DFT results

Within r2SCAN with HSE06 band edges, orthorhombic CaCo2O4 [Pnma, no. 62] (remark: only lower bounds) is found to have a p type limit above valence band of -0.96 eV and a n type limit below conduction band of 0.95 eV. Within r2SCAN with HSE06 band edges, rhombohedral ordered Cd0.2Zn0.8Se [R3m, no. 160] (remark: only lower bounds) is found to have a p type limit above valence band of -0.36 eV and a n type limit below conduction band of -0.19 eV. tetragonal AgInMg2Te4 [I-42m, no. 121] was studied in r2SCAN+rVV10 with HSE06 band edges, where its p type limit above valence band equals 0.65 eV and its n type limit below conduction band equals 0.52 eV. Within r2SCAN with HSE06 band edges, monoclinic O6S2Sn [P2_1/c, no. 14] (remark: only lower bounds) is found to have a p type limit above valence band of 0.58 eV.